Crystal	Space group	System	Theory	Remark	Result
bixbyite Y₂O₃	-	Y-site Al, charge +2, spin 1, on the Y site with 6 O at a mean 2.28 Å, about C2 symmetry, nucleus: Al with 4 O at 1.82 to 1.86 Å, part of the defect, 2.89 Å from the atom with the most spin	DD-PBE0 on HSE06 geometries	-	²⁷Al quadrupolar coupling constant -1.99 MHz; Voronoi spin population of the atom -0.011 electrons
zinc-blende SiGe	-	Si-site Zn, an ordered alloy, charge -1, spin 1/2, about Cs symmetry, nucleus: Si with 4 Ge at 2.40 to 2.41 Å, 6.05 Å from the atom with the most spin, mean of 2 alike	PBEsol on HSE06 geometries	probably depends on the cell's size; the isotropic part lacks core polarization	²⁹Si isotropic hyperfine coupling constant -7.85 MHz; axial component b of the ²⁹Si hyperfine tensor (A∥ = a + 2b) -3.40 MHz
clean (101̄0) surface of β-Si₃N₄	-	surface Si atom (bonded to 3 N, and to C of the adsorbate; 0.4 Å above the adsorbate-free surface's top heavy atom) beside intact adsorbed acetic acid, coverage 0.76 per nm²	r2SCAN on r2SCAN+rVV10 geometries	at best metastable, as a reacted form is lower; a bond of the surface opens	ground-state QTAIM charge of Si 2.96 e; Bader charge on core-ionised Si, counting the hole's positive charge 2.56 e
hexagonal GaN	-	Ga-site Zn neighboring Ga-site Zn, charge -1, spin 1/2, about Cs symmetry, nucleus: Zn with 4 N at 1.99 to 2.06 Å, part of the defect, 2.06 Å from the atom with the most spin, mean of 2 alike	HSE06 hybrid DFT	the isotropic part lacks core polarization	isotropic hyperfine coupling constant of ⁶⁷Zn -37.4 MHz; axial component (A∥ − A_iso)/2 of the ⁶⁷Zn hyperfine tensor 6.24 MHz
Ge(100)-(2×1):H with one H per dimer Ge atom	-	recoil ejection of H from the surface, kick along the outward normal to the H atom, which has 1 H-Ge bond to the surface and is outermost, 1.28 nm² cell at 0 K	r2SCAN molecular dynamics	this method missed its lab check on differences between elements' cohesive energies	threshold recoil energy 3.22 eV; ratio of threshold recoil energy to frozen-atom removal energy 1.02
Ir	Fm3̄m	tungsten as a solute on the (111) face, unreconstructed, with the B step (close-packed, with a triangular microfacet), on the vicinal (332) surface with terraces 12.5 Å wide, one W per 8.1 Å of step, with W as an adatom on the terrace, in an hcp hollow	DFT (PBEsol)	-	perpendicular distance d⊥ above the bulk-terminated terrace 1.68 Å; minimum W-Ir distance 2.35 Å
Co substituting for Rh at the coincidence interface of RhAl(110) with O-terminated α-quartz SiO2(0001)	-	one solute atom per 1.25 nm², matched at 10:6 surface cells, rotated by 0°, SiO2 strained by 0.9% and -1.1%	r2SCAN meta-GGA	not checked against measurements; an idealized interface, with no sites tried inside the SiO2; the partner has distorted	min E_seg vs. substitutional solute in bulk RhAl (E_seg < 0: segregation favored) -1.75 eV
gaseous NbH3(SiH3)Cp	-	-	ωB97X-D3(BJ)	-	magnitude of the dipole moment 4.12 D
Si(C₂H₅)(CH₃)₂-OSiH₃ cluster (model of a silylated oxide or low-k film) undergoing Si-O bond scission by water with H₃PO₄ assistance in aqueous solution	-	3 further explicit waters, etchant at 1 mol/L, direct path with no adduct	LC-ωPBE-D3(BJ)/SMD//B3LYP-D4	this method missed its lab check	Gibbs energy of activation at 25 °C taken as the largest increase from the reactants or any preceding minimum 100.1 kJ mol⁻¹; log10 of the Eyring rate constant per bond (s⁻¹) at 25 °C and 1 M etchant -4.7
zinc-blende GaP	-	P-site Cl, neutral, Cl relaxed off the site	r2SCAN + T-matrix	not checked against measurements; rough, as an atom is too loosely held to be harmonic	frequency of the lowest phonon-scattering resonance, sharp or broad, determined from scattering phase shifts 1.6 THz
binding of neutral C₆H₆O₂ to [TeO(OH)₂(H₂O)] in water yielding [Te(C₆H₄O₂)(OH)₂] and 2 H₂O	-	ligand, in any protonation state: catecholate	PBE0-D3(BJ)/SMD//B3LYP-D4 with no outer waters	not checked against measurements, and ωB97M-V/SMD's mean absolute error on binding constants is 9.3 log units	log K at 25 °C 4.9
F-covered Ag(111) at a coverage of 13.9 F atoms/nm², starting from the clean surface	-	0.86 nm² cell	r2SCAN+rVV10	a rebuilt layer, which a real surface needn't reach; from a provisional projection	mean ICOHP of the intact Ag–Ag back bonds before modification, for surface Ag bonded to 1 F of the added atoms -0.61 eV; ICOHP_avg,after of retained Ag–Ag back bonds for surface Ag coordinated by 1 added F -0.56 eV
H-terminated diamond(111), one H per top-layer C atom	-	etch step (*C)3CH + CF3(g) → (*C)3C• + CHF3(g) (CF3• taking H), 0.88 nm² cell	rev-vdW-DF2//r2SCAN+rVV10	not checked against measurements	ΔE_ads prior to reaction (< 0 when bound) -0.18 eV; net energy change from isolated reactants to isolated products -0.23 eV; reaction energy before product desorption (relative to isolated reactants) -0.51 eV; energy required to desorb the volatile reaction product 0.28 eV
hydrolytic cleavage of Si-O in Si(OH)F₂-OH facilitated by H₃PO₄, in water	-	3 further explicit waters, etchant at 1 mol/L, associative path	ωB97M-V/C-PCM//B3LYP-D4	this method missed its lab check; the change with temperature is unreliable	log10 of the Eyring rate constant per bond (s⁻¹) at 80 °C and 1 M etchant 4.1; log10 of the Eyring rate constant per bond (s⁻¹) at 160 °C and 1 M etchant 3.8
the reaction PH2* → PH* + H* on Rh(100)	-	-	r2SCAN+rVV10//rev-vdW-DF2	not checked against measurements	reaction energy at infinite separation of the adsorbed species -1.65 eV
heavily doped β-Ga₂O₃ (C2/m) in which V occupies 1.67% of the Ga positions (N_V = 6.3×10²⁰ cm⁻³)	-	periodic array of neutral dopants, site beside 6 O, at the undoped r2SCAN lattice, no spin-orbit coupling	r2SCAN meta-GGA	not checked against measurements	calculated mean position of the second-lowest majority-spin V d level in the band gap above the VBM 2.28 eV; calculated bottom of the second-lowest majority-spin V d level in the gap (above the valence band edge) 2.28 eV; calculated top of the second-lowest majority-spin V d level in the gap (above the valence band edge) 2.28 eV; filling of the second-lowest majority-spin V d level in the gap 100 %; share on V of the second-lowest majority-spin V d level in the gap 85 %
a shorted capacitor of wurtzite Al0.67Sc0.33N (0001) between Mo(110) electrodes	-	8 cation planes thick, ordered alloy with zigzag chains of the rarer cation, bcc Mo strained to fit the film, single domain, with 1/3 O added for each outermost cation at its top interface, polarized away from the top interface	LDA on r2SCAN+rVV10 geometries	not checked against measurements; an interface reacted; includes any change in the interface's reconstruction	uncorrected reaction energy for adding oxygen to the stoichiometric interface from O₂ at 0 K -3.71 eV per O added
baddeleyite-type HfO₂	-	Hf-site W neighboring Hf-site La, charge 0, spin 1/2, about C1 symmetry, nucleus: W with 7 O at 1.92 to 2.23 Å, part of the defect and with the most spin	PBEsol on HSE06 geometries	transition-metal guests' couplings missed their lab check; much of the isotropic part may be the PAW potential's error; the PAW potential made test molecules' isotropic parts too large; the orbital term is left out, and may be large; the isotropic part lacks core polarization	isotropic hyperfine parameter a for ¹⁸³W -114 MHz
GeTe	R3m	polar rhombohedral structure, in tension along [2-1-13], other stresses relaxed	HSE06 on r2SCAN geometries	on a coarse k-mesh that may miss the band edges	Eg at the highest stress reached with r2SCAN 0.68 eV
Si(100)-(2×1), with one NH2 and one H on each dimer, and every NH2 on the same side of the row	-	Ta atom (bonded to 5 Cl, and to N of the surface) of intact adsorbed TaCl5, coverage 0.85 per nm²	r2SCAN on r2SCAN+rVV10 geometries	less sure, as electrons probably drifted into a level that the hole pulls down	Bader charge on core-ionised Ta, counting the hole's positive charge 2.18 e; change in adsorbate Bader electron population from the ground state to the core-hole state (overestimates electron transfer) 0.62
gallium aluminum nitride (GaAl₇N₈)	Cm	Al-site Ca, an ordered alloy, on the 2a site with 4 N neighbours at a mean 1.90 Å, in the growth that favours it most, with chemical potentials relative to the elements of -1.25 eV for Ca and -2.23 eV for Al	r2SCAN with HSE06 band edges + a polaron self-interaction correction	not converged with the cell's size; not checked against measurements	formation energy in the 0 charge state with the Fermi level at the valence band maximum 3.42 eV
(101)-oriented α-cristobalite SiO₂ with a single-silanol surface concentration of 4.9 × 10¹⁴ cm⁻²	-	surface O atom (bonded to Si, and to Cr of the adsorbate; 0.4 Å below the adsorbate-free surface's top heavy atom) beside the adsorbed product of the step O-H* + CrO2Cl2 → O-CrO2Cl* + HCl, coverage 0.61 per nm²	r2SCAN ΔSCF on r2SCAN+rVV10 geometries	its lab check passed, but had no case like this; the product may have lower forms	initial-state component of the O 1s binding energy shift with respect to the substrate line 1.28 eV
gas-phase dissociation ScCl2(NHtBu) → ScCl(NHtBu) + Cl	-	-	PBE0-D3(BJ)//ωB97X-D3(BJ)	not checked against measurements	dissociation energy at 0 K 5.29 eV
theta-Al₂O₃	-	H interstitial defect neighboring O-site N, charge +1, spin 1/2, on the O site with 3 Al at a mean 1.79 Å, about C1 symmetry, nucleus: Al with 5 O at 1.87 to 2.03 Å and 1 N at 1.91 Å, 1.91 Å from the atom with the most spin	DD-PBE0 on HSE06 geometries	this charge is never the stable one	²⁷Al quadrupolar coupling constant -6.72 MHz; Voronoi spin population of the atom -0.002 electrons
niobium carbide (NbC)	Fm3̄m	Pd diffusion by exchange with a vacancy, on Nb's site, paired with a vacancy of Nb	PBEsol on r2SCAN geometries	not checked against measurements; the ideal crystal is unstable in this method; activation energies built on it missed their lab check	migration barrier in all three dimensions 4.05 eV; E_saddle,max (solute hops) − E_min (solute–vacancy pair) 4.05 eV
monoclinic HfO2(001) between Ti3AlC(001) electrodes	-	interstitial O (1.9 Å into the monoclinic HfO2(001) from the electrode's outer plane; nearest its centre are O at 0.0 Å, Al at 1.9 Å and Hf at 2.0 Å) in a stack	PBEsol on r2SCAN geometries	atoms' shifts narrowly missed their lab check; one small model of the interface; the stack's own moments are left out	initial-state shift in the 4f binding energy of one hafnium atom caused by the defect centered 3.8 Å away -0.05 eV
amorphous In-Zn oxide (In:Zn = 2:1)	-	O atom (bonded to 2 In and 2 Zn; to 2 In and 1 Zn without the defect; 2.70 Å from the defect) at an O vacancy holding one H (charge -1; as H on metal; the missing O was bonded to 3 In; nearest metals In at 1.7 Å, In at 1.9 Å, In at 2.2 Å, In at 3.3 Å and In at 3.7 Å)	r2SCAN meta-GGA	such values missed their lab check; a learned potential made the glass; it may ionize in a larger cell; metals trap two of the electrons, and in HSE06 such forms are almost never as stable as charge +1	C_Q(¹⁷O) -2.47 MHz; η (EFG) 0.84
RhCl(CO)₂* on Al/Rh-terminated RhAl(110) precovered with 5.9 Cl*/nm²	-	1.01 nm² cell	rev-vdW-DF2	this method missed its lab check on clean surfaces; an adsorbed state may be short-lived; it may split as it lands	ΔE_ads relative to the clean surface (positive = weaker adsorption) 1.23 eV
dissociation of adsorbed AlCl₃ into AlCl₂* and Cl* on Al-terminated Al₃Ti(110) bearing 8.6 CH₃ per nm²	-	1.4 nm² cell	rev-vdW-DF2	this method missed its lab check on clean surfaces' barriers; the surface itself rearranges; the layer rearranges into a lower form than its reference; an adsorbed state may be short-lived; the layer has a lower arrangement that the search missed; the barrier may be far too high, as the path may not begin at the reactant's lowest pose; counts from the reactant's rearranged layer; the top may be too high, as its layer is in a higher form than the reactant's; the layer is metastable; only an estimate, as no saddle converged	transition-state energy relative to the adsorbed reactant 1.96 eV
Ga-Zn-O in the amorphous phase (Ga:Zn at. ratio 2:1)	-	Ga atom (neighbours O at 1.84, 1.86 and 1.86 Å; H at 1.66 Å; nearest metal Zn at 2.73 Å; 1.66 Å from the defect) at an O vacancy holding one H (charge +1; as H on metal; the missing O was bonded to 3 Ga; nearest metals Ga at 1.8 Å, Ga at 1.9 Å, Ga at 2.9 Å, Ga at 3.5 Å and Zn at 3.5 Å)	r2SCAN meta-GGA	not checked against measurements; a learned potential made the glass; without the cell's charged background, about 0.2 eV higher per unit of positive charge; with the core hole its sign may differ	initial-state Ga 1s core-level binding energy shift relative to the Ga average in the defect-free film 0.43 eV; defect-induced initial-state shift in the Ga 1s binding energy of the same atom 0.57 eV
amorphous 10:1:1 indium-gallium-zinc oxide	-	O atom (bonded to 3 In and 1 Zn at 2.05 to 2.40 Å), defect-free, quenched sample 6	LAK on r2SCAN geometries	such values missed their lab check; a learned potential made the glass	C_Q(¹⁷O) -2.36 MHz
bilayer with PtSe₂ below and PtSSe above, AbC AcB stacking, PtSSe layered Se-Pt-S from the bottom	-	sites lettered from the bottom, anions in capitals, strained to a common lattice	rev-vdW-DF2 with spin-orbit coupling	not checked against measurements	VBM relative to the vacuum level above (at 0.24 of the way from Γ to K) -5.919 eV; fraction of the VBM state localized on layer 1 from the bottom 63 %; fraction of the VBM state localized on layer 2 from the bottom 37 %; energy of the conduction band bottom at 0.50 of the Γ-to-M distance, measured from the vacuum level above -5.310 eV; fraction of the CBM state localized on layer 1 from the bottom 51 %; fraction of the CBM state localized on layer 2 from the bottom 49 %